Q: What does RPA on r2SCAN's orbitals give for an additional lithium atom in the amorphous ZrSiO4 matrix (q = +1 e, averaged over the simulation cells) (remark: not checked against measurements; a learned potential made the glass; from 1 of 2 cells)?
A: The change from r2SCAN in the barrier to migrate 10 Å from its lowest site is 0.01 eV.

Q: What does RPA on r2SCAN's orbitals give for a single Li interstitial in amorphous sp² BN (q = +1 e, averaged over the simulation cells) (remark: not checked against measurements; the glass is a bond-switching model; from 1 of 3 cells)?
A: The change from r2SCAN in the barrier to migrate 10 Å from its lowest site is -0.01 eV.

Task: estimate the RPA on r2SCAN's orbitals result for interstitial Cu in amorphous SiBCN containing 8% H (q = +1 e, averaged over the simulation cells) (remark: not checked against measurements; the glass is a bond-switching model; the guest binds to a flaw of the glass in some cells; may be too low, as a lower state was found; from 1 of 3 cells).
Answer: change from r2SCAN in the barrier to migrate 10 Å from its lowest site -0.43 eV

Q: What does RPA on r2SCAN's orbitals give for an additional molybdenum atom in the amorphous TiO2 matrix (q = +6 e, averaged over the simulation cells) (remark: not checked against measurements; a learned potential made the glass; a saddle is unconfirmed; a lower path may be missing; from 1 of 3 cells)?
A: The change from r2SCAN in the barrier to migrate 10 Å from its lowest site is -0.30 eV.

Q: What does RPA on r2SCAN's orbitals give for an extra Li atom in amorphous SiOₓ with x = 1.75 (charge +1, mean over cells) (remark: not checked against measurements; the glass is a bond-switching model; from 1 of 2 cells)?
A: The change from r2SCAN in the barrier to migrate 10 Å from its lowest site is 0.01 eV.

Q: What does RPA on r2SCAN's orbitals give for an additional potassium atom in the amorphous Si3N4 matrix (q = +1 e, averaged over the simulation cells) (remark: not checked against measurements; a learned potential made the glass; a saddle is unconfirmed; the guest binds to a flaw of the glass in some cells; a lower path may be missing; from 1 of 4 cells)?
A: The change from r2SCAN in the barrier to migrate 10 Å from its lowest site is -0.06 eV.

Q: What does RPA on r2SCAN's orbitals give for interstitial Al in a-SiN:H with 20 at.% H (q = +1 e, averaged over the simulation cells) (remark: not checked against measurements; the glass is a bond-switching model; may be too low, as a lower state was found; a lower path may be missing; the guest binds to a flaw of the glass in some cells; from 1 of 4 cells)?
A: The change from r2SCAN in the barrier to migrate 10 Å from its lowest site is 0.03 eV.

Task: estimate the RPA on r2SCAN's orbitals result for an extra Na atom in organosilicate glass (SiCOH) with one methyl group to three Si (charge +1, mean over cells) (remark: not checked against measurements; the glass is a bond-switching model; from 1 of 3 cells).
Answer: change from r2SCAN in the barrier to migrate 10 Å from its lowest site 0.02 eV